SiO2/Si0.75Ge0.25(001) strained to Si, Si dangling bond (backed by two Si and one Ge, a model of the Pb1 centre) near the interface, 1.0 Å into the Si0.75Ge0.25 from interface 1, total charge -1, reaction: Si-H → bare Si + H in a nearby bond
functional: r2SCAN + transition-state theory with a kT/h prefactor
remark: one path at one site in one model; the products have a lower arrangement; the same calculation in HSE06 missed its lab check
common logarithm of the zero-point-corrected back-reaction rate in s⁻¹ at 125 °C: 8.9
common logarithm of the zero-point-corrected back-reaction rate in s⁻¹ at 400 °C: 10.8

amorphous HfO2 with 6.7 F per nm², surface O atom (bonded to 3 Hf, and to In of the adsorbate; 3.2 Å below the adsorbate-free surface's top heavy atom) beside intact adsorbed InMe3, coverage 0.84 per nm²
functional: HSE06 ΔSCF on r2SCAN+rVV10 geometries
remark: its lab check passed, but had no case like this; one small patch, and a learned potential made the glass; the surface is metastable, as it has a lower form
binding energy E_b of the oxygen 1s level with respect to the vacuum level of the surface without adsorbates (calibrated to one measured line): 536.17 eV
O 1s chemical shift referenced to the substrate's own O 1s line: 0.55 eV

pristine MgO (100) facet, O atom (in C5HF6O2; bonded to C, and to Mg of the surface; accepting an H bond from O; one of 2 alike) of reacted hexafluoroacetylacetone (enol) (split into C5HF6O2 (on Mg) and H (on O)), at a coverage of 0.71/nm²
functional: r2SCAN ΔSCF on r2SCAN+rVV10 geometries
remark: its lab check passed, but had no case like this; other products may be lower; less sure, as electrons probably drifted into a level that the hole pulls down
binding energy E_b of the oxygen 1s level with respect to the vacuum level of the surface without adsorbates (calibrated to one measured line): 536.42 eV
O 1s chemical shift referenced to the substrate's own O 1s line: 2.55 eV
relaxation contribution to the O 1s chemical shift with respect to the substrate peak: 0.01 eV

cubic zinc sulfide, zinc-site barium
functional: HSE06
shortest Ba–S bond length, q = +2: 2.91 Å
Ba displacement from the ideal lattice site, charge state +2: 1.08 Å
shortest Ba–S bond length, q = +1: 2.80 Å
Ba displacement from the ideal lattice site, charge state +1: 0.93 Å
shortest Ba–S bond length, q = 0: 2.77 Å
Ba displacement from the ideal lattice site, charge state 0: 0.48 Å

amorphous gallium-zinc oxide (2:1 Ga:Zn), Ga atom (bonded to 4 O; 2.02 Å from the defect) at an O vacancy (charge +2; the missing O was bonded to 3 Ga; nearest metals Ga at 2.0 Å, Ga at 2.5 Å, Ga at 3.1 Å, Ga at 3.5 Å and Ga at 3.5 Å)
functional: HSE06 on r2SCAN geometries
remark: such values missed their lab check; a learned potential made the glass; the sign means little, as η is near 1
⁷¹Ga quadrupolar coupling constant C_Q: -29.7 MHz

hafnium silicate (space group I41/amd), hafnium-site scandium, charge 0, spin 1/2, about C1 symmetry, nucleus: O with 1 Si at 1.59 Å, 1 Hf at 2.16 Å and 1 Sc at 2.31 Å, 2.52 Å from the atom with the most spin
functional: r2SCAN on HSE06 geometries
remark: a lower, rearranged state exists
nuclear quadrupole coupling constant of ¹⁷O: 3.24 MHz
N↑ − N↓ in the atom's Voronoi cell: 0.070 electrons

Si(100)-(2×1), with one OH and one H on each dimer, and every OH on the same side of the row, reaction O-H* + Si2Cl6 → O-Si(SiCl3)Cl2* + HCl (first ligand exchange; SiCl3 = trichlorosilyl), 1.18 nm² cell
functional: transition-state theory on r2SCAN+rVV10
remark: this method missed its lab check on barriers; a higher saddle may lie on the way; a lower path may exist
log10 of the number of barrier crossings per second per free site from the gas at 1 Torr and 100 °C: 0.1
log10 of the number of barrier crossings per second per free site from the gas at 1 Torr and 200 °C: -0.1
log10 of the number of barrier crossings per second per free site from the gas at 1 Torr and 300 °C: -0.3
log10 of the number of barrier crossings per second per free site from the gas at 1 Torr and 400 °C: -0.3
base-10 log of the elementary-step rate constant, in s⁻¹, from the adsorbed initial state at 100 °C: 5.3
base-10 log of the elementary-step rate constant, in s⁻¹, from the adsorbed initial state at 200 °C: 6.7

SiO2 on Si(001), Si atom (bonded to 4 O at 1.60 to 1.63 Å; bonded to the added O; 3.1 Å into the amorphous SiO2 from the interface) at a Si dangling bond (backed by three O) with added OH (charge 0; 2.6 Å into the amorphous SiO2 from the interface) in a stack
functional: HSE06 ΔSCF
remark: atoms' shifts narrowly missed their lab check; one small model of the interface; the frozen core made Si's shifts 12% too large in test molecules; includes this model's interface dipole
Si 2p binding energy minus its mean over interior atoms of the silicon without the defect: 3.84 eV

amorphous In-Zn oxide (In:Zn = 1:5), O atom (bonded to 1 In and 3 Zn; 3.03 Å from the defect) at an O vacancy (charge 0; the missing O was bonded to 2 In and 2 Zn; nearest metals In at 1.2 Å, Zn at 2.0 Å, In at 2.5 Å, Zn at 2.7 Å and Zn at 3.6 Å)
functional: r²SCAN
remark: not checked against measurements; a learned potential made the glass; with the core hole its sign may differ
initial-state O 1s binding energy relative to the average for oxygen in the defect-free film: 0.07 eV
ΔE_B(O 1s, initial state) with respect to the same site in the defect-free cell: 0.28 eV

a shorted capacitor of polar (Pca21) Hf0.5Zr0.5O2 (001) between O-ended RuO2(100) electrodes, 8 cation planes thick, ordered alloy, rutile RuO2 strained to fit the film, abrupt single-domain model, polarization counted from cubic fluorite, with 1/2 H added for each outermost cation at its top interface, polarized toward the top interface
functional: PBEsol with a finer k-mesh on r2SCAN+rVV10 geometries
remark: not checked against measurements; an electrode reconstructed; an energy is sensitive to spin; the reference film became distorted at an interface; includes any change in the interface's reconstruction
ΔE relative to the stoichiometric interface, H2 reference at 0 K, uncorrected: -0.78 eV per H added

cuprite cuprous oxide, hydrogen in an interstitial position, N↑ − N↓ equivalent to 1 μB at q = 0 and 0 μB at q = -1, higher-lying local minimum at q = -1
functional: HSE06
remark: such values missed their lab check
E(q = 0, R_eq of q = -1) − E(q = 0, R_eq of q = 0): 0.19 eV
Huang–Rhys factor S for relaxation in charge state 0 from the geometry of charge state -1: 10
effective phonon frequency ħΩ for charge state 0 in the 0/-1 configuration coordinate diagram: 16 meV
E(q = -1, R_eq of q = 0) − E(q = -1, R_eq of q = -1): 0.16 eV
Huang–Rhys factor S for relaxation in charge state -1 from the geometry of charge state 0: 9.9
effective phonon frequency ħΩ for charge state -1 in the 0/-1 configuration coordinate diagram: 13 meV

corundum (alumina), fluorine–magnesium defect pair (F_O–Mg_Al), charge +1, spin 1/2, about C1 symmetry, nucleus: O with 4 Al at 1.87 to 2.03 Å, 2.49 Å from the atom with the most spin
functional: HSE06
remark: HSE06, which gave the structure, may spread the hole too far
¹⁷O A_iso: -17.0 MHz
anisotropic part b of the ¹⁷O hyperfine interaction (A∥ = a_iso + 2b): -25.6 MHz
nuclear quadrupole coupling constant of ¹⁷O: -1.10 MHz
nuclear quadrupole coupling asymmetry η: 0.84
N↑ − N↓ in the atom's Voronoi cell: 0.148 electrons
local s-channel spin population (PAW-sphere projection): 0.003 electrons

amorphous In-Ga-Zn-O (In:Ga:Zn = 1:3:6), O atom (neighbours Zn at 1.91 Å (which has 4 O), Zn at 1.94 Å (4 O), In at 2.14 Å (5 O), In at 2.37 Å (4 O); 3.3 Å from the defect) at an O vacancy holding one H (charge -1; as H on metal; the missing O was bonded to 3 In and 1 Zn; nearest metals In at 2.1 Å, Zn at 2.3 Å, In at 2.4 Å, In at 2.4 Å and In at 3.1 Å)
functional: LAK on r2SCAN geometries
remark: such values missed their lab check; a learned potential made the glass; it may ionize in a larger cell; metals trap two of the electrons, and in HSE06 such forms are almost never as stable as charge +1
¹⁷O NMR quadrupolar coupling parameter C_Q: 1.47 MHz
asymmetry parameter of the nuclear quadrupole interaction: 0.75

HBr adsorbed on the Mo(321) surface precovered with 6.3 × 10^14 Br atoms/cm², slab area 1.11 × 10⁻¹⁴ cm² per cell
functional: rev-vdW-DF2
adsorbate net charge from Bader charge analysis: -0.01 e
adsorbate-induced work function change: 0.13 eV
highest unscaled harmonic adsorbate frequency ω_max: 2430 cm-1

amorphous indium-gallium oxide (1:2 In:Ga), O atom (bonded to 1 In and 2 Ga; 3.31 Å from the defect) at interstitial H (charge -1; as H on metal; nearest metals Ga at 1.8 Å, In at 2.0 Å, In at 2.7 Å, Ga at 3.2 Å and In at 3.4 Å)
functional: HSE06 on r2SCAN geometries
remark: such values missed their lab check; a learned potential made the glass; usually not the lowest form at this charge
¹⁷O NMR quadrupolar coupling parameter C_Q: 5.48 MHz

amorphous Ga-Zn oxide (Ga:Zn = 5:1), O atom (bonded to 3 Ga; 1.57 Å from the defect) at interstitial H (charge +1; as a hydroxyl; nearest metals Ga at 2.5 Å, Ga at 2.6 Å, Ga at 2.6 Å, Ga at 2.7 Å and Ga at 3.3 Å)
functional: r²SCAN
remark: not checked against measurements; a learned potential made the glass; includes a lasting rearrangement of the glass; without the cell's charged background, about 0.2 eV higher per unit of positive charge; with the core hole its sign may differ
initial-state O 1s binding energy relative to the average for oxygen in the defect-free film: -0.05 eV
ΔE_B(O 1s, initial state) with respect to the same site in the defect-free cell: 0.08 eV

molybdenum mononitride (space group Pnma), chlorine in an interstitial position, Cl kicks out one N and occupies its site, Cl2 partial pressure of 1 bar, neglecting compound formation
functional: r2SCAN+rVV10 on rescaled r2SCAN geometries
remark: not checked against measurements; the defect's cell may have distorted, which slightly raises its energy; the small cell strains the interstitial, raising its energy
log₁₀ solubility of Cl (Cl/host atomic ratio) at 100 °C: -82.4
log₁₀ solubility of Cl (Cl/host atomic ratio) at 400 °C: -47.9
log₁₀ solubility of Cl (Cl/host atomic ratio) at 800 °C: -31.8

the aqueous cleavage of the Si-N bond of SiF3-N(CH3)SiH3 (a cluster model of SiCN) by HF2⁻, 3 further explicit waters, etchant at 1 mol/L, associative path
functional: B3LYP-D4/C-PCM
remark: this method missed its lab check; ωB97M-V's Si-N barriers are far below those from measured etch rates
Gibbs free energy rise ΔG (25 °C, between the two barrier-defining points of ωB97M-V): 37.4 kJ/mol

Pt(MeCp)Me3 adsorbed on a free monolayer of WS2, undissociated, 0.72 molecules/nm²
functional: HSE06-D3//r2SCAN+rVV10
remark: not checked against measurements
adsorption energy (negative if bound): -0.89 eV

Pd atom occupying an Ti site in amorphous Ru50Ti50, averaged over the different sites
functional: RPBE on r2SCAN geometries
remark: not checked against measurements; a learned potential made the glass; only 1 site gave a value
E_sub with μ_Pd and μ_Ti set to the bulk elements: 0.49 eV

dissociation of cyclic CH(SiH2)CHCHCHCH* into (Cp)* + SiH2* on Si/Ti-terminated Ti5Si3(0001)
functional: r2SCAN+rVV10//rev-vdW-DF2
remark: the same calculation in rev-vdW-DF2 missed its lab check; run without spin, with rev-vdW-DF2's change with spin added; the program warned about an electronic state
energy barrier for the surface reaction from the adsorbed initial state: 0.33 eV

Si–H bond breaking in the silicon cluster model SiH2(SiH3)–H by the OH⁻ anion and N(CH3)4⁺ cation in aqueous solution, 3 more waters included explicitly, 1 mol dm⁻³ etchant with its components already associated, proceeds associatively
functional: ωB97M-V/SMD//B3LYP-D4
remark: this method missed its lab check; the change with temperature is unreliable
largest free energy barrier at 80 °C measured from the reactants or any preceding minimum: 73.4 kJ/mol
log10 of the per-bond transition state theory rate in s⁻¹ at 80 °C with 1 M preformed etchant complex: 2.0

Bi monomer on bare TiC(100)
functional: transition-state theory on RPBE with r2SCAN+rVV10's prefactor
remark: the same calculation in r2SCAN+rVV10 missed its lab check on barriers
Γ_hop per path in the easiest direction at 25 °C: 8.3e+08 s⁻¹
Γ_hop per path in the easiest direction at 100 °C: 4e+09 s⁻¹
Γ_hop per path in the easiest direction at 250 °C: 2.4e+10 s⁻¹
Γ_hop per path in the easiest direction at 400 °C: 6.6e+10 s⁻¹

Re atom occupying an Hf site in amorphous Hf41Si11N48, averaged over the different sites
functional: r²SCAN
remark: not checked against measurements; a learned potential made the glass; some hops don't start from their lowest state; sites were chosen for an easy hop of the host's atom
binding energy of the solute–V_Hf pair at neighbouring sites (positive = bound): -0.59 eV

GaF3(01-12) surface with one added formula unit of GaF3, reaction Ga* + 3 F* + 2 HBr(g) → GaFBr2(g) + 2 HF(g) at the added Ga atom (originally bonded to 6 F), periodic surface cell, 2.01 nm² in area
functional: RPBE//r2SCAN+rVV10
remark: r2SCAN+rVV10 missed its lab check on which materials etch
ΔE_overall per atom removed: -0.11 eV

amorphous form of In2O3, In atom (with a share of the trapped electrons; neighbours O at 2.13, 2.23, 2.27 and 2.31 Å; nearest metal In at 2.85 Å; 1.89 Å from the defect) at an O vacancy holding one H (charge -1; as H on metal; the missing O was bonded to 3 In; nearest metals In at 1.7 Å, In at 1.9 Å, In at 2.2 Å, In at 3.3 Å and In at 3.7 Å)
functional: r²SCAN
remark: a learned potential made the glass; the structure isn't a minimum in HSE06; it may ionize in a larger cell; metals trap two of the electrons, and in HSE06 such forms are almost never as stable as charge +1
s-electron gain inside the atomic sphere vs. the same atom with no defect: 0.12

α-cristobalite SiO2(101) slab bearing 4.9 single silanols (≡Si-OH) per square nanometer of surface, band of the antisymmetric C-H stretch of CH3 bonded to N (the lower in wavenumber of 2 such; 7 modes per cell) at the reacting site after the step O-H* + Mo(NMe2)4 → O-Mo(NMe2)3* + HNMe2, computational cell 1.6 nm² in area
functional: rev-vdW-DF2
remark: not checked against measurements; the product may have lower forms
surface-normal component of the infrared intensity per cell: 62 km/mol

amorphous In-Ga-Zn-O (In:Ga:Zn = 2:1:1), Zn atom (bonded to 4 O at 1.89 to 2.00 Å), non-defective cell, melt-quench realization 8
functional: r²SCAN
remark: such values missed their lab check; a learned potential made the glass
⁶⁷Zn NMR quadrupolar coupling parameter C_Q: -16.1 MHz
asymmetry parameter of the nuclear quadrupole interaction: 0.56

amorphous In-Ga oxide (In:Ga = 2:1), O atom (of a hydroxyl; neighbours Ga at 2.18 Å (which has 6 O), In at 2.22 Å (5 O), In at 2.45 Å (6 O); H at 0.967 Å; 0.97 Å from the defect) at an O vacancy holding two H (charge +2; as one H on metal and a hydroxyl; the missing O was bonded to 2 In and 1 Ga; nearest metals Ga at 1.9 Å, In at 2.2 Å, In at 2.2 Å, In at 3.4 Å and In at 3.7 Å)
functional: LAK ΔSCF on r2SCAN geometries
remark: a learned potential made the glass; without the cell's charged background, about 0.2 eV higher per unit of positive charge
O 1s BE shift vs. mean O BE of the defect-free film: 1.94 eV

bare (110)-oriented tantalum surface, N atom (bonded to 5 Ta of the surface) of reacted NF3 (split into N (on Ta) and 3 × F (on Ta)), at a coverage of 0.81/nm²
functional: RPBE ΔSCF on r2SCAN+rVV10 geometries
remark: its lab check passed, but had no case like this; other products may be lower
N 1s binding energy (referenced to the Fermi level, calibrated to one measured line): 397.39 eV

tantalum nitride (space group P-62m), germanium diffusing by the vacancy mechanism, substituting for Ta, as a complex with a vacant Ta site
functional: r²SCAN
remark: a structure wasn't relaxed in its final electronic state
net Bader charge of the Ge atom in the transition state: 0.96 e
magnetic moment of Ge at the transition state: 0 μ_B
saddle-point relaxation volume: 5.3 Å^3
shortest Ge-N interatomic distance at the saddle point: 1.90 Å

pristine InP (110) facet, surface P atom (bonded to 3 In, and to Zn of the adsorbate; 0.3 Å below the adsorbate-free surface's top heavy atom) beside the adsorbed product of the step ZnEt2 → ZnEt* + Et*, at a coverage of 0.68/nm²
functional: HSE06 ΔSCF on r2SCAN+rVV10 geometries
remark: its lab check passed, but had no case like this; the product may have lower forms
binding energy E_b of the phosphorus 2p3/2 level with respect to the vacuum level of the surface without adsorbates (calibrated to one measured line): 133.50 eV
P 2p3/2 chemical shift referenced to the substrate's own P 2p3/2 line: 0.16 eV